DFT results

- C5H5NO4S (P2_12_12_1, no. 19): HSE06 calculated E_g^dir 5.17 eV, calculated energy gap including spin-orbit interaction 5.17 eV
- Y2Pd2B2CN (P4mm, no. 99): r²SCAN ω_p 4.67 eV, √⟨v_F²⟩ 6.08 ×10⁵ m/s, product of resistivity and mean free path 14.3 ×10⁻¹⁶ Ω m², minimum plasma energy ħω_p 4.41 eV, largest principal plasma frequency 5.13 eV, figure of merit ρλ along the optimal transport axis 12.3 ×10⁻¹⁶ Ω m²
- Y2PtGa (P4/mmm, no. 123): r²SCAN Y-site V_zz 3.96 ×10²¹ V/m², Y-site field-gradient asymmetry parameter 0.64, Ga-site V_zz -1.60 ×10²¹ V/m², Ga-site field-gradient asymmetry parameter 0.00, abs(C_Q) for Ga 6.60 MHz, highest Ga NQR frequency 3.30 MHz
- KCr5O8 (C2/m, no. 12): r2SCAN+U electron density-of-states effective mass 8.4 m_e, N_C (300 K) 6.1e+20 per cm³, energy difference from the first conduction band to the next with the same spin 0.00 eV, valence-band hole effective mass 6.0 m_e, density-of-states mass m_d* for holes 4.3 m_e, effective density of states in the valence band at room temperature 2.3e+20 per cm³